Calculated properties

crystal & system & functional & remark & In 1s binding energy shift in the initial-state approximation, relative to the In mean in the pristine film [eV] & In 1s binding energy shift in the initial-state approximation, relative to the same atom without the defect [eV] \\
\hline
amorphous phase of In-Ga-Zn-O with 3:2:1 cation stoichiometry & In atom (bonded to 5 O; 3.59 Å from the defect) at interstitial H (charge -1; as a hydroxyl; nearest metals Ga at 2.3 Å, In at 2.3 Å, In at 2.6 Å, In at 2.9 Å and Ga at 2.9 Å) & r2SCAN & not checked against measurements; a learned potential made the glass; it may ionize in a larger cell; metals trap two of the electrons, and in HSE06 such forms are almost never as stable as charge +1; without the cell's charged background, about 0.2 eV higher per unit of positive charge; with the core hole its sign may differ & -0.04 & 0.13 \\
non-crystalline In2O3 & In atom (bonded to 6 O; 3.49 Å from the defect) at interstitial H (charge -1; as a hydroxyl; nearest metals In at 2.6 Å, In at 2.7 Å, In at 2.9 Å, In at 3.2 Å and In at 3.2 Å) & r2SCAN & not checked against measurements; a learned potential made the glass; metals trap two of the electrons, and in HSE06 such forms are almost never as stable as charge +1; includes a lasting rearrangement of the glass; without the cell's charged background, about 0.2 eV higher per unit of positive charge; with the core hole its sign may differ & 0.00 & 0.08 \\
amorphous phase of In-Ga-Zn-O with 4:1:1 cation stoichiometry & In atom (bonded to 5 O; 2.48 Å from the defect) at interstitial H (charge -1; as a hydroxyl; nearest metals In at 2.5 Å, In at 2.5 Å, Zn at 2.5 Å, In at 2.8 Å and In at 3.0 Å) & r2SCAN & not checked against measurements; a learned potential made the glass; metals trap two of the electrons, and in HSE06 such forms are almost never as stable as charge +1; includes a lasting rearrangement of the glass; without the cell's charged background, about 0.2 eV higher per unit of positive charge; with the core hole its sign may differ & -0.04 & 0.14 \\
amorphous indium-gallium oxide (2:1 In:Ga) & In atom (bonded to 5 O; 3.11 Å from the defect) at interstitial H (charge +1; as a hydroxyl; nearest metals In at 2.5 Å, In at 2.6 Å, In at 2.8 Å, Ga at 2.8 Å and In at 3.1 Å) & r2SCAN & not checked against measurements; a learned potential made the glass; without the cell's charged background, about 0.2 eV higher per unit of positive charge; with the core hole its sign may differ & 0.26 & 0.15 \\
amorphous phase of In-Ga-Zn-O with 2:1:3 cation stoichiometry & In atom (bonded to 5 O; 3.50 Å from the defect) at interstitial H (charge -1; as H on metal; nearest metals In at 1.8 Å, Zn at 2.4 Å, Zn at 2.5 Å, In at 2.8 Å and Zn at 3.0 Å) & r2SCAN & not checked against measurements; a learned potential made the glass; usually not the lowest form at this charge; without the cell's charged background, about 0.2 eV higher per unit of positive charge; with the core hole its sign may differ & 0.22 & -0.03 \\